Calculated properties

Task: estimate the HSE06+rVV10 on r2SCAN+rVV10 geometries result for free-standing defect-free H-phase WSe$_{2}$ monolayer with one In adatom, at 6% biaxial tensile strain (remark: not checked against measurements).
Answer: energy barrier for passing through the monolayer from the landing site 2.38 eV

Q: What does r2SCAN+rVV10 give for free-standing defect-free H-phase WSe$_{2}$ monolayer with one Cr adatom, at 6% biaxial tensile strain (remark: not checked against measurements; the top is a crossing of two electronic states; a trap on the path costs more to leave)?
A: The energy barrier for passing through the monolayer from the landing site is 0.87 eV.

Task: estimate the HSE06+rVV10 on r2SCAN+rVV10 geometries result for Y single atom on a free-standing 1H-WS$_{2}$ monolayer with a single O-for-S substitution in the top S layer (remark: not checked against measurements).
Answer: penetration barrier from above, relative to the landing site 6.26 eV and E$_{a}$ for penetration of the sheet from below, from the landing site 4.72 eV

Task: estimate the HSE06+rVV10 on r2SCAN+rVV10 geometries result for single Nb atom on suspended 1H-MoS$_{2}$ monolayer with three S-column vacancies surrounding a single ring (remark: not checked against measurements; leaving the opening costs more).
Answer: energy barrier for passing through the monolayer from the landing site 2.33 eV

Task: estimate the HSE06+rVV10 on r2SCAN+rVV10 geometries result for one Ga atom on free-standing monolayer 1H-WS2 with two neighbouring S vacancies in the upper face (remark: not checked against measurements).
Answer: penetration barrier from above, relative to the landing site 3.96 eV and E$_{a}$ for penetration of the sheet from below, from the landing site 3.47 eV

Q: What does RPBE on r2SCAN+rVV10 geometries give for one Na atom on free-standing pristine graphene sheet under 4% biaxial tension (remark: not checked against measurements)?
A: The energy barrier for passing through the monolayer from the landing site is 12.15 eV.

Q: What does HSE06-D3(BJ) on r2SCAN+rVV10 geometries give for one Si atom on free-standing pristine monolayer 1H-WSe2 (remark: r2SCAN+rVV10 missed the one such barrier measured; bonds of the sheet break open; new bonds form within the sheet; a trap on the path costs more to leave; the atom probably desorbs more easily than it passes; assumes that the spin changes freely; partly strain, at r2SCAN+rVV10's lattice constant)?
A: The energy barrier for passing through the sheet from the landing site is 1.18 eV.

Q: What does RPBE on r2SCAN+rVV10 geometries give for free-standing monolayer 1T-PtSe$_{2}$ with one Pt vacancy and one adsorbed Mg atom (remark: not checked against measurements; may not be converged; a trap on the path costs more to leave; from below, a trap on the path costs more to leave; leaving the opening costs more; this method shows no barrier at that structure)?
A: The penetration barrier from above, relative to the landing site is -0.12 eV.

Q: What does HSE06+rVV10 on r2SCAN+rVV10 geometries give for single Sc atom on suspended single-layer 1H-MoTe$_{2}$ with one V_Te in the top face (remark: not checked against measurements)?
A: The penetration barrier from above, relative to the landing site is 3.47 eV and the E$_{a}$ for penetration of the sheet from below, from the landing site is 0.55 eV.

Task: estimate the RPBE on r2SCAN+rVV10 geometries result for single V atom on free-standing ML 1H-MoSe$_{2}$ with a pair of nearest-neighbour vacant Se columns (remark: not checked against measurements; leaving the opening costs more).
Answer: energy barrier for passing through the monolayer from the landing site 0.87 eV and penetration barrier through the sheet from the most stable site 0.67 eV

Q: What does HSE06+rVV10 on r2SCAN+rVV10 geometries give for one Cd atom on free-standing monolayer 1H-MoSe2 with two Se vacancies, one in each face and as close as they can be (remark: not checked against measurements; assumes that the spin changes freely)?
A: The energy barrier for passing through the monolayer from the landing site is 1.35 eV.

Q: What does r2SCAN+rVV10 give for one Ti atom adsorbed on a freestanding 1H-MoS$_{2}$ monolayer bearing one upper-surface V_S, at 2% biaxial tension (remark: not checked against measurements; assumes that the spin changes freely)?
A: The penetration barrier from above, relative to the landing site is 3.72 eV and the E$_{a}$ for penetration of the sheet from below, from the landing site is 1.93 eV.

Q: What does HSE06+rVV10 on r2SCAN+rVV10 geometries give for Y single atom on a free-standing 1H-MoTe$_{2}$ monolayer with a single O-for-Te substitution in the top Te layer (remark: not checked against measurements; a trap on the path costs more to leave; from below, a trap on the path costs more to leave; assumes that the spin changes freely)?
A: The penetration barrier from above, relative to the landing site is 2.77 eV and the E$_{a}$ for penetration of the sheet from below, from the landing site is 0.58 eV.

Q: What does HSE06+rVV10 on r2SCAN+rVV10 geometries give for W single atom on free-standing 1H-phase MoS$_{2}$ monolayer with one Nb dopant occupying one Mo site (remark: not checked against measurements; the path crosses beside the opening; a trap on the path costs more to leave; assumes that the spin changes freely)?
A: The energy barrier for passing through the monolayer from the landing site is 1.28 eV.

Task: estimate the rev-vdW-DF2 on r2SCAN+rVV10 geometries result for one calcium atom on free-standing monolayer 1H-WS$_{2}$ with a vacancy of one tungsten and all its six sulfur neighbours (remark: not checked against measurements; the empty opening is metastable; leaving the opening costs more).
Answer: energy barrier for passing through the monolayer from the landing site 0.59 eV

Task: estimate the r2SCAN+rVV10 result for one Ca atom on free-standing monolayer 1H-MoS2 with Re in place of one Mo (remark: not checked against measurements).
Answer: energy barrier for passing through the monolayer from the landing site 5.77 eV